Computed values

* Nb6GaGe [Pm-3]: N12 formation energy from the elements -0.3 eV/atom
* Ta₂Co₂AlAs [Ama2, no. 40]: MACE-MPA-0 (machine-learned potential) formation energy from the elements -0.2 eV/atom